crystal, symmetry, case, functional, remark, result
third transition state in the aqueous cleavage of the Ga-O bond of [Ga(OH)3-OSi(OH)3]⁻ (a cluster model of a silicate of Ga) by HF2⁻, -, "3 further explicit waters, etchant at 1 mol/L, a path on which the metal first binds the new group; at this point: Ga-O breaks", B3LYP-D4/C-PCM, continuum solvation is poor at so high a charge, Ga-O distance (bond to the leaving group) 2.958 Å; magnitude of the imaginary frequency 67 cm-1
cubic molybdenum, Im-3m, "bound vacancy–helium pair, He next to 14 Mo", DFT-r2SCAN, "rough, from a coarse k-mesh", relaxation volume -3.1 Å³
"slab model of the orthorhombic Pbcn HfO2 (101) surface (free-standing, 12 cation layers)", -, "indexed on a 4.9 × 5.7 × 5.2 Å cell, bare", r²SCAN+rVV10, not checked against measurements; the k-mesh can miss a band edge, "electron affinity (from the bulk band edge, mean of both faces) 1.89 eV"
Si2N2O in non-crystalline form, -, "reaction Si-O + HBr → Si-Br + H-O of one molecule with one Si-O bond, mean over 3 typical bonds", r²SCAN on r²SCAN+rVV10 geometries, "barely checked against measurements; a learned potential made the glass; probably about 0.2 eV too low, to judge by coupled cluster on molecules; many such bonds gave no path; at some sites the attacked bond doesn't fully break", transition-state energy (relative to the free gas and the empty glass) 3.99 eV; activation barrier (from the molecule's lowest state beside the bond) 1.42 eV
am-InGaZnO4, -, "Zn atom (bonded to 5 O; 3.30 Å from the defect) at interstitial H (charge +1; as a hydroxyl; nearest metals Zn at 2.2 Å, In at 2.5 Å, In at 2.6 Å, Ga at 2.6 Å and In at 2.7 Å)", DFT-r2SCAN, such values missed their lab check; a learned potential made the glass, quadrupole coupling C_Q of ⁶⁷Zn -22.4 MHz; field-gradient asymmetry η 0.33
gaseous BF2I, -, name: difluoroiodoborane, ωB97X-D3(BJ), -, harmonic wavenumber (mode 1 of 6 in ascending order) 259 cm-1; harmonic wavenumber (mode 2 of 6 in ascending order) 310 cm-1; harmonic wavenumber (mode 3 of 6 in ascending order) 536 cm-1; harmonic wavenumber (mode 4 of 6 in ascending order) 605 cm-1; harmonic wavenumber (mode 5 of 6 in ascending order) 1206 cm-1; harmonic wavenumber (mode 6 of 6 in ascending order) 1433 cm-1
the Al vacancy on Al/Zr-terminated CrB-type ZrAl(001), -, ideal cut, RPBE, not checked against measurements; this ideal face wouldn't be stable in equilibrium, "effective formation energy (against the bulk, stoichiometric crystal at 300 °C) 0.58 eV"
non-polar Pbcn phase of HfO2 with 6.25% of the cations replaced by Al and 1.56% of the O sites vacant for charge compensation, -, "clamped to the polar phase's (111) plane at +1% biaxial strain, in its own lowest orientation, one quasi-random Hf30Al2O63 cell", DFT-PBEsol, not checked against measurements, shortest edge of the pseudocubic cell 4.970 Å; middle edge of the pseudocubic cell 5.130 Å; longest edge of the pseudocubic cell 5.486 Å